Al<sub>2</sub>GaN<sub>3</sub> (P3m1) / mBJ / electron band mass: 0.34 m_e
HfGeSi<sub>2</sub>O<sub>8</sub> (Immm) / MACE-MPA-0 (machine-learned potential) / E<sub>form</sub>: -2.65 eV atom⁻¹